First-principles data

r2SCAN+rVV10 with HSE06 band edges gives N on Se's site in SrLaAgSe2S in Cmcm (remark: further charges may be stable) a no. of unpaired electrons for defect charge 0 of 1 and a no. of unpaired electrons for defect charge -1 of 0.00.
HSE06 predicts that AlCa$_2$O$_3$Br in P4/nmm has a calculated monolayer energy gap of 5.81 eV.
r2SCAN+rVV10 with HSE06 band edges predicts that a Sm-for-Cd substitution in ZnCd$_2$Te$_2$Se in Cmc2$_1$ (at the chemical potential limit most favorable to the defect) has a formation energy with the Fermi level at midgap of 1.10 eV.
r2SCAN gives the (001) V$_2$AlO$_4$ surface in I4$_1$/amd (half a layer of Al termination above V$_2$O$_4$) an outward relaxation of surface Al atoms relative to the slab center of 0.08 Å.
r2SCAN with HSE06 band edges predicts that N on O's site in Li3BO3 in P21/c (site 4e at 0.14 0.17 0.72) has a PL FWHM (300 K, electron capture, initial charge 0) of 0.84 eV.
r2SCAN+U predicts that the (001) VTiO$_4$ surface in C2/m (O termination above VO) has an atom-projected moment m of the V atoms closest to the surface of 0.68 μB.
r2SCAN+rVV10 gives the (0001) Sb$_8$S$_9$ surface in R$\bar{3}$m (S termination above Sb, S, Sb, S, S, Sb, S, Sb, S and Sb) a vacuum work function of 5.17 eV.
r2SCAN predicts that the (10-1) surface of DyP5 in P21/m (ending in P over DyP2, from the bulk band edges) (remark: 4f levels left out) has an ionization energy of 4.99 eV.
r2SCAN predicts that the (001) Ru$_2$CuO$_6$ surface in P4$_2$/mnm (RuO$_2$ termination above CuO$_2$) has an atom-projected moment m of the Ru atoms closest to the surface of 0.07 μB and an atom-projected moment m of the Cu atoms closest to the surface of 0.46 μB.
r2SCAN gives the (101) surface of ZrWMo in Imma (ending in half a plane of Mo over Zr) a vacuum work function of 3.03 eV.
r2SCAN with HSE06 band edges predicts that Sr on Sc's site in SrSc2(SeO3)4 in P-1 (site 1e at 0.5 0.5 0) (remark: further charges may be stable) has a trap level E$_t$ − E$_v$ (0/−1) of 1.31 eV and a trap depth E$_c$ − E$_t$ (0/−1) of 4.31 eV.
r2SCAN predicts that the (001) Ni$_4$Sc$_3$Si$_4$ surface in Immm (Sc termination above 2 Ni and, on the other side, ScSi$_2$ termination above Sc) has an average surface energy of 1.77 J m-2 and an average tensile surface stress (τ$_{11}$ + τ$_{22}$)/2 of 1.7 N/m.
r2SCAN with HSE06 band edges gives an I-for-Se substitution in Ba$_2$B$_4$Se$_{13}$ in P2$_1$/c (4e site at (0.46, 0.23, 0.94), most favorable growth conditions for the defect) a formation energy with the Fermi level at midgap of 1.61 eV.
r2SCAN predicts that the (100) La$_2$Ca$_3$Si$_4$ surface in P2$_1$/c (Si termination above La) has a vacuum work function of 4.42 eV.
r2SCAN predicts that a substitutionally disordered alloy of Ba(Ru$_{0.75}$Cr$_{0.25}$)$_2$As$_2$ in I4/mmm has an atomic volume of 21.8 Å3/atom.
r2SCAN predicts that the (001) scheelite-type ZnSrF$_4$ surface (2 F termination above SrZn) has a surface energy γ of 0.54 J m-2.
r2SCAN gives the (010) Ti$_3$SiC surface in Cmcm (half a layer of Si termination above 2 Ti) a surface energy γ of 2.29 J m-2.
HSE06 gives a Se vacancy defect in GaInAg$_2$Se$_4$ in I$\bar{4}$ a trap level E$_t$ − E$_v$ (+2/0) of 0.53 eV and a trap depth E$_c$ − E$_t$ (+2/0) of 0.65 eV.
r2SCAN predicts that the (011) IrCuSiS$_4$ surface in Imma (half a layer of Ir termination above Cu) has a position of filled surface states above the valence band edge of 0.24 eV, a depth of empty surface states below the conduction band minimum of 0.95 eV and a scalar surface stress ½ Tr f (positive if tensile) of -0.4 N/m.
r2SCAN predicts that Al in dilute solid solution in HfB$_{12}$ in Fm$\bar{3}$m (remark: it replaces Hf; with a chemical potential of -3.21 eV for the replaced atom) has a solution energy relative to the elemental solute of 1.08 eV.
r2SCAN gives the (110) In$_2$AgLa surface in Cmcm (La termination above Ag) a vacuum work function of 2.63 eV.
r2SCAN with HSE06 band edges predicts that interstitial Mo in Dy2O3 in Ia-3 (in the growth that favours it most) (remark: further charges may be stable) has a formation energy with the Fermi level at midgap of 3.38 eV.
r2SCAN gives the (010) orthorhombic CuSrO$_2$ surface (O termination above Sr, from the bulk band edges) an ionization energy of 2.96 eV.
r2SCAN predicts that the (001) RuLaSi$_2$ surface in P2$_1$/m (Si termination above La) has an outward relaxation of surface Si atoms relative to the slab center of -0.21 Å.